First-principles data

formula	space group	system	functional	remark	ionization potential [eV]
Zn2CdS3(100)	Imm2	9.7 Å slab	r2SCAN+D4	-	6.23
CrMgF6(11-20)	P312	9.6 Å slab	r2SCAN meta-GGA	-	8.75
Y2GeAs(001)	Cmcm	4.0 Å slab	HSE06 hybrid DFT	doubtful: this k-mesh is coarse for a metal	3.13
tetragonal AgCsCl2(100)	-	7.4 Å slab	DFT-LDA	-	5.53
TiZrThO6(010)	Cm	3.9 Å slab	DFT (PBEsol)	-	6.76
TiNaCs2Cl6	-	film with its surfaces parallel to the (110) planes, thickness of about 11 Å, with substitution of the outermost Cl by Br	r2SCAN meta-GGA	-	4.76
AlSiO3	-	film with its surfaces parallel to the (10-10) planes, thickness ≈ 8 Å, indices referred to the ordered cell, S substituted for the outermost O	r2SCAN meta-GGA	-	5.96
PtHfS3Se	-	P dopant on a Se site (PSe) in a sheet, 25% P-doped	HSE06 hybrid DFT	doubtful	6.70
PtHf3S8	-	neutral vacancy on the S sublattice (VS) (site 4 of 4) in a sheet, 36-atom host supercell	DFT (PBEsol)	doubtful	6.09
Mo3CsS3(0001)	P63/m	8.8 Å slab	WC	-	4.23
TiZrSe4	C2/m	atomically thin sheet, 1 monolayer	r2SCAN meta-GGA	-	5.62
MoCa2O5(100)	C2	8.6 Å slab	DFT (PBEsol)	-	5.40